DFT results

DFT-r2SCAN predicts that S substituting for As (site 1 of 2) in Ga3NPAs [Cm] (1 in 6) has a density of states within about 0.4 eV of the Fermi level of 0.087 states/eV per atom. HSE03 gives the (001) surface of Mn2Pd6Ag [C2/m] (7.8 Å film) (remark: not the ground state) a calculated band gap of 0.00 eV. optB88-vdW predicts that Ca2GaPt7Si3 [I-4m2] has a density of states within about 0.4 eV of the Fermi level of 0.293 states/eV per atom. mBEEF gives double perovskite CoNbO6Sr2 [Fm-3m] a calculated widest gap near the Fermi level of 1.794 eV and a calculated gap between filled and empty levels of 1.794 eV. DFT-r2SCAN predicts that the (11-20) Al2In surface [P-3m1] (6.0 Å film) (remark: doubtful) has a density of states within about 0.2 eV of the Fermi level of 0.448 states/eV per atom. PBEsol+D3(BJ) predicts that the point defect Ga(Hg) in HgTe4Zn3 [Pmn21] (1 in 4) has a calculated widest gap near the Fermi level of 0.493 eV and a calculated gap between filled and empty levels of 0.000 eV. r2SCAN+rVV10 predicts that the (100) surface of BeCd3S4 [I-42m] (14.0 Å film) has an electron affinity of 5.36 eV. PBEsol+D3(BJ) gives the (110) CdGeN2 surface [I-42d] (8.6 Å film) (remark: doubtful: it includes the strain energy of another functional's geometry) a surface energy of 2.00 J/m2. r2SCAN+D3(BJ) gives the point defect I(Se) (site 3 of 7) in Nb2Se7TeW2 [P1] (1 in 14) a density of states within about 0.4 eV of the Fermi level of 0.381 states/eV per atom. DFT (LDA) predicts that the (100) IrRhW2 surface [I4/mmm] (9.7 Å film) has a density of states within about 0.2 eV of the Fermi level of 0.823 states/eV per atom. DFT-PBEsol gives Ag8MgSr3 [Cm] a density of states within about 0.4 eV of the Fermi level of 0.506 states/eV per atom. DFT-r2SCAN gives Au substituting for Li in Li3SrTa4O12 [Im-3] (1 in 6) a density of states within about 0.4 eV of the Fermi level of 0.144 states/eV per atom. DFT-r2SCAN predicts that the (11-20) MgS2 surface [R-3m] (9.8 Å film) has a calculated smallest direct gap of 1.630 eV. DFT-r2SCAN predicts that GaSi3Ti2 [Amm2] has a lattice constant a of 3.588 Å, a lattice constant b of 3.582 Å, a lattice constant c of 13.61 Å, a density of 4.741 g/cm³, a mean distance to the nearest neighbour of 2.511 Å and a shortest distance between two atoms of 2.408 Å. rVV10 gives a 2D slab of ClCoF [P21/m] (2 layers) a largest spin moment on one atom of 2.553 μB. r2SCAN+D4 predicts that the point defect O(F) in F2Hg3S2 [I213] (25% O) has a calculated widest gap near the Fermi level of 0.970 eV and a calculated gap between filled and empty levels of 0.000 eV.